Calculated properties

| compound | space group | theory | result |
|---|---|---|---|
| Sn3(PO4)2 | C2/c | r2SCAN meta-GGA | electron density of states mass 0.76 m_e; effective density of conduction states at 300 K 1.7e+19 per cm³; distance to the next conduction band 0.88 eV; hole mass 1.6 m_e; hole density of states mass 3.6 m_e; effective density of valence states at 300 K 1.7e+20 per cm³ |
| GdO2SeY | P3m1 | r2SCAN meta-GGA | electron density of states mass 1.5 m_e; effective density of conduction states at 300 K 4.4e+19 per cm³; distance to the next conduction band of its spin 0.37 eV; hole mass 0.85 m_e; hole density of states mass 2.1 m_e; effective density of valence states at 300 K 7.8e+19 per cm³ |
| C3H11ClNOP | P-1 | r2SCAN+rVV10 | electron density of states mass 0.69 m_e; effective density of conduction states at 300 K 1.4e+19 per cm³; distance to the next conduction band 1.14 eV; hole mass 18 m_e; hole density of states mass 20 m_e; effective density of valence states at 300 K 2.3e+21 per cm³ |
| PdN2F2 | C2/m | r2SCAN+rVV10 | electron density of states mass 20 m_e; effective density of conduction states at 300 K 2.3e+21 per cm³; distance to the next conduction band 2.71 eV; hole mass 3.4 m_e; hole density of states mass 4.9 m_e; effective density of valence states at 300 K 2.7e+20 per cm³ |
| K4MgSn2Zn | C2/m | r2SCAN meta-GGA | electron density of states mass 0.91 m_e; effective density of conduction states at 300 K 2.2e+19 per cm³; distance to the next conduction band 0.32 eV; hole mass 0.95 m_e; hole density of states mass 1.1 m_e; effective density of valence states at 300 K 2.8e+19 per cm³ |
| Cl6In2LaTl | R3 | r2SCAN+rVV10 | electron density of states mass 5.3 m_e; effective density of conduction states at 300 K 3.1e+20 per cm³; distance to the next conduction band 0.08 eV; hole mass 2.1 m_e; hole density of states mass 1.8 m_e; effective density of valence states at 300 K 6.1e+19 per cm³ |
| K5VO4F2 | Amm2 | r2SCAN meta-GGA | electron density of states mass 11 m_e; effective density of conduction states at 300 K 8.6e+20 per cm³; distance to the next conduction band 0.00 eV; hole mass 8.2 m_e; hole density of states mass 19 m_e; effective density of valence states at 300 K 2.1e+21 per cm³ |
| CdCr4CuO8 | I-4m2 | r2SCAN+U | electron density of states mass 9.7 m_e; effective density of conduction states at 300 K 7.6e+20 per cm³; distance to the next conduction band of its spin 2.43 eV; hole mass 7.6 m_e; hole density of states mass 9.9 m_e; effective density of valence states at 300 K 7.9e+20 per cm³ |
| CuLi8N3 | C2/m | r2SCAN meta-GGA | electron density of states mass 0.67 m_e; effective density of conduction states at 300 K 1.4e+19 per cm³; distance to the next conduction band 1.22 eV; hole mass 2.0 m_e; hole density of states mass 2.2 m_e; effective density of valence states at 300 K 7.9e+19 per cm³ |
| CsAuI4O12 | P-1 | r2SCAN meta-GGA | electron density of states mass 5.7 m_e; effective density of conduction states at 300 K 3.4e+20 per cm³; distance to the next conduction band 0.03 eV; hole mass 9.0 m_e; hole density of states mass 8.3 m_e; effective density of valence states at 300 K 6e+20 per cm³ |
| Ba2Cu3O6Sc | P4/mmm | r2SCAN meta-GGA | electron density of states mass 2.6 m_e; effective density of conduction states at 300 K 1e+20 per cm³; distance to the next conduction band of its spin 0.00 eV; hole mass 3.2 m_e; hole density of states mass 8.8 m_e; effective density of valence states at 300 K 6.6e+20 per cm³ |
| Ca2N4PuSc | P2/m | r2SCAN meta-GGA | electron density of states mass 2.4 m_e; effective density of conduction states at 300 K 9e+19 per cm³; distance to the next conduction band of its spin 0.05 eV; hole mass 1.2 m_e; hole density of states mass 1.8 m_e; effective density of valence states at 300 K 5.9e+19 per cm³ |